ZrV5C6 (P4/mmm) (on the lattice of ZrTi5C6) was studied in HSE06, where its density of states within about 0.4 eV of the Fermi level equals 0.477 states/eV per atom.

Within PBEsol+SOC, antiperovskite Y3SnC is found to have a density of states within about 0.4 eV of the Fermi level of 0.429 states/eV per atom.

Ba3CaRu2O9 (P-3m1) was studied in v2-sregTM, where its density of states within about 0.4 eV of the Fermi level equals 0.632 states/eV per atom.

Within AM05, Ti2NbZn (Cmmm) is found to have a density of states within about 0.4 eV of the Fermi level of 1.196 states/eV per atom.

Pt6SnPb5 (R32) (-2.25% biaxial strain in the (0001) plane) was studied in OFR2, where its density of states within about 0.4 eV of the Fermi level equals 0.450 states/eV per atom, its energy relative to the unstrained cell equals 14.95 meV/atom and its mean in-plane stress, positive in tension equals -4.899 GPa.

Within r2SCAN, CaAl2PtPb (Fmm2) is found to have a density of states within about 0.4 eV of the Fermi level of 0.316 states/eV per atom and a highest zone-centre vibration of the computed cell of 362.4 cm⁻¹.

Ru2CuAl3 (P4/mmm) was studied in PBEsol, where its density of states within about 0.4 eV of the Fermi level equals 0.418 states/eV per atom and its highest zone-centre vibration of the computed cell equals 385.0 cm⁻¹.

Ti2NbAl9 (Fmmm) was studied in rev-vdW-DF2, where its density of states within about 0.4 eV of the Fermi level equals 0.366 states/eV per atom and its energy of mixing from TiAl3 and NbAl3 in the I4/mmm structure equals -0.877 meV/atom.

Within rVV10, W2SSe3 (P-3m1) is found to have a density of states within about 0.4 eV of the Fermi level of 0.500 states/eV per atom.

NbMo2AlC2 (P63/mmc) was studied in HSE06, where its density of states within about 0.4 eV of the Fermi level equals 0.406 states/eV per atom.

Within PBEsol, CaMo2O4 (Cmcm) is found to have a density of states within about 0.4 eV of the Fermi level of 0.290 states/eV per atom.

Ta3TiV2C6 (P4mm) was studied in OFR2, where its density of states within about 0.4 eV of the Fermi level equals 0.450 states/eV per atom.